First-principles data

Within r²SCANh, ordered Cs$_{1.5}$K$_{0.5}$LiSb in No. 6 (remark: doubtful: it includes the strain energy of another functional's geometry) is found to have an excess enthalpy over a mechanical mixture of Cmcm K$_2$LiSb and Cmcm Cs$_2$LiSb of 10.06 meV atom⁻¹.